Simulation summary

r2SCAN predicts that ThOs4B4 in P42/n has a total magnetic moment per atom of 0.0 μB/atom.
r2SCAN predicts that Li4 O5 W1 in I4, #79 has a density ρ of 5.48 g/cm³, an E$_{compound}$ − E$_{competing}$ phases of 30 meV atom⁻¹ and a cohesive energy of the solid of 5.21 eV per atom.
HSE06 gives As3 Ge2 Hg2 P1 in C2, #5 a computed E$_g$ of 0.0 eV.
r2SCAN predicts that Ca2 Na1 in P4/nmm, #129 has a volume per atom of 41 Å³ per atom.
r2SCAN+rVV10 predicts that Cs2 K4 O5 Zn2 in P4$_2$/mnm, #136 (nonmagnetic calculation) has a shear modulus of 7.1 GPa and an elastic modulus of 20.3 GPa.
r2SCAN predicts that Ge1 S1 Se1 in I2$_1$2$_1$2$_1$, #24 has a formation enthalpy of -0.3 eV per atom.
r2SCAN+rVV10 predicts that Cd2 Se4 Sn1 in I$\bar{4}$, #82 has a computed smallest direct band-gap energy E$_g$,dir of 1.19 eV.
r2SCAN predicts that As1 Sc5 Se4 in Immm, #71 has a formation enthalpy of -1.8 eV per atom.
r2SCAN+rVV10 predicts that α-HIO$_3$ has a formation enthalpy of -0.5 eV per atom. As measured, it has a formation enthalpy of -230.1 kJ/mol, or -0.477 eV/atom (single crystal, 298 K).
r2SCAN predicts that Al4 Co1 Gd1 in Pmma, #51 has a total magnetic moment per atom of 0.0 μB/atom.
a switching path (energies and Berry phases in r2SCAN) predicts that R-phase BiFeO$_3$ has a theoretical polarization switching field of 11.9 MV/cm.
r2SCAN gives Mn1 Ni2 in Cmmm, #65 a formation enthalpy of -0.2 eV per atom.